Calculated properties

1. the gas-phase dissociative ionization e⁻ + ZrCl2(NEtMe) → ZrCl(NEtMe) + Cl⁺ + 2 e⁻: CCSD(T)//ωB97X-D3(BJ) (remark: not checked against measurements; a ground state's spin is unsure) thermochemical threshold energy at 0 K 18.36 eV
2. DEA fragmentation e⁻ + Si(tBu)Cl3 → tBu⁻ + SiCl3 in the gas phase: CCSD(T)//ωB97X-D3(BJ) (remark: not checked against measurements) thermochemical threshold energy at 0 K 3.77 eV
3. the gas-phase dissociative electron attachment e⁻ + SnCl3(hfac) → SnCl3 + hfac⁻, hfac: hexafluoroacetylacetonato: ωB97M-V//ωB97X-D3(BJ) (remark: not checked against measurements) thermochemical threshold energy at 0 K -0.97 eV
4. gas-phase dissociative electron attachment e⁻ + Ge(OH)(iPr-amd) → Ge(iPr-amd)⁻ (rearranged) + OH, iPr-amd: N,N'-diisopropylacetamidinato: ωB97M-V//ωB97X-D3(BJ) (remark: not checked against measurements) thermochemical threshold energy at 0 K 4.01 eV
5. gas-phase dissociative ionization e⁻ + ZnCl2(NCMe) → ZnCl(NCMe) + Cl⁺ + 2 e⁻, NCMe: acetonitrile: CCSD(T)//ωB97X-D3(BJ) (remark: not checked against measurements) thermochemical threshold energy at 0 K 17.58 eV
6. gas-phase dissociative ionization e⁻ + SnH(NMe2) → SnH + NMe2⁺ (rearranged) + 2 e⁻: B2GP-PLYP-D3(BJ)//ωB97X-D3(BJ) (remark: not checked against measurements) thermochemical threshold energy at 0 K 8.52 eV
7. gas-phase dissociative electron attachment e⁻ + Si(OH)(OEt)2 → Si(OEt)2 + OH⁻: CCSD(T)//ωB97X-D3(BJ) (remark: not checked against measurements) thermochemical threshold energy at 0 K 1.57 eV
8. the gas-phase dissociative electron attachment e⁻ + Te(NEt2)(OH) → Te(OH)⁻ + NEt2: B2GP-PLYP-D3(BJ)//ωB97X-D3(BJ) (remark: not checked against measurements) thermochemical threshold energy at 0 K 0.26 eV
9. gas-phase dissociative ionization e⁻ + SiCl(OMe)3 → Si(OMe)3 + Cl⁺ + 2 e⁻: CCSD(T)//ωB97X-D3(BJ) (remark: not checked against measurements) thermochemical threshold energy at 0 K 18.08 eV
10. gas-phase dissociative electron attachment e⁻ + TiH(vinyl)3 → Ti(vinyl)3 + H⁻: ωB97M-V//ωB97X-D3(BJ) (remark: not checked against measurements) thermochemical threshold energy at 0 K 1.59 eV
11. gas-phase ion-pair formation e⁻ + GeMe3(dmp) → GeMe2(dmp)⁺ + CH3⁻ + e⁻, dmp: 3-dimethylaminopropyl: ωB97M-V//ωB97X-D3(BJ) (remark: not checked against measurements) thermochemical threshold energy at 0 K 7.39 eV
12. gas-phase dissociative electron attachment e⁻ + CoCp(C2Me2)(CO) → Co(C2Me2)(CO) + Cp⁻, C2Me2: 2-butyne: r²SCAN-D4//ωB97X-D3(BJ) (remark: not checked against measurements; the double hybrid and the other functionals disagree) thermochemical threshold energy at 0 K 1.41 eV